First-principles data

Within PET-OMat-S (machine-learned potential), KNa3Cu2As2 in Pm is found to have a shear modulus (Hill average) of 13.88 GPa, a Young's modulus (Hill average) of 35.62 GPa, a highest zone-centre vibration of the computed cell of 278.3 cm⁻¹, an energy of mixing from Na2CuAs and K2CuAs in the Cmcm structure of 21.41 meV/atom, a Poisson's ratio (Hill average) of 0.283 and a longitudinal speed of sound in a polycrystal of 3.650 km/s.

Within r2SCAN, SiSn in R-3m (+0.5% uniaxial strain along [0001]) is found to have a density of states within about 0.2 eV of the Fermi level of 0.188 states/eV per atom and a mean Fermi velocity of 4.550 10⁵ m/s.

LaPdSb in F-43m was studied in PBEsol, where its volume equals 25.6 Å³/atom.

Within HSE06, CuLuMgP2 in P3m1, #156 is found to have a calculated smallest direct gap of 2.050 eV and a hole mass (harmonic mean over directions) of 0.236 m_e.

NiAs-type magnesium selenide ((0001) plane strained biaxially by -1.5%) was studied in AM05, where its volume equals 20.3 Å³/atom.

Ag2La2Ba2SeS5 in Cm, #8 was studied in PBEsol, where its shear modulus (Hill average) equals 23.80 GPa, its Young's modulus (Hill average) equals 62.14 GPa, its Poisson's ratio (Hill average) equals 0.306, its longitudinal speed of sound in a polycrystal equals 3.977 km/s and its transverse speed of sound in a polycrystal equals 2.104 km/s.

Within HISS, SbSO in I4/mmm (+2% uniaxial strain along [110]) (remark: doubtful) is found to have a calculated smallest direct gap of 1.604 eV.

lithium metathioborate in I-42d, #122 was studied in RPA@r²SCAN, where its formation energy equals -1.04 eV/atom.

Within r2SCAN, GdBr2I in Cmcm, #63 is found to have a calculated band gap of 2.20 eV.

TiNi2Sn in Fm-3m was studied in HSE06, where its density of states within about 0.2 eV of the Fermi level equals 0.380 states/eV per atom and its mean Fermi velocity equals 4.756 10⁵ m/s.

Within r2SCAN, PbSiS4 in I-4 is found to have a density of 3.779 g/cm³, a mean distance to the nearest neighbour of 2.192 Å, a lattice constant a of 5.828 Å, a lattice constant c of 9.405 Å and a mean distance from the Pb site to its 4 nearest neighbours of 2.540 Å.

2H-tantalum(IV) selenide in P63/mmc, #194 (uniaxially strained by +1.6% along [1-100]) was studied in HSE06+D3(BJ) (remark: without LO-TO splitting), where its highest zone-center phonon frequency equals 282 cm-1.